We ran rev-vdW-DF2 on a two-dimensional structure of BP (space group P63/mmc) (3 layers thick) and found that its electron affinity is 5.15 eV.
We ran GGA-PBE on the Ti2CrN3 (010) surface (space group Immm) (4.2 Å thick film) and found that its surface energy is 1.08 J/m².
When Pt3Se4Te2 (space group P3m1) is calculated with PBE+D3(BJ), the volume is 21.0 Å³ per atom.
When Ni6CuIn2Au3 (space group Pmm2) is calculated with r2SCAN meta-GGA (remark: doubtful: it includes the strain energy of another functional's geometry), the formation energy is 0.06 eV per atom.
When vanadium at the W position in ordered W0.5Mo0.5GeSi (space group P4mm) (on 1 of 4 sublattice sites) is calculated with MACE-MPA-0 (machine-learned potential), the substitution energy is -0.56 eV.
When neutral Li at an interstitial site (Li_i) in ZrPtSi (space group F-43m) (24-site supercell, all Δμ = 0 relative to the elemental phases) is calculated with GGA-PBEsol, the formation energy is 0.58 eV.
When neutral F at an interstitial site (F_i) in Si4CGe3 (space group Amm2) (32-site supercell, all Δμ = 0 relative to the elemental phases) is calculated with GGA-PBEsol, the formation energy is -3.47 eV.
We ran GGA-PBEsol on RbCuBr3 (space group Pbcn) (remark: not the ground state) and found that its magnetic moment is 0.16 μB per atom.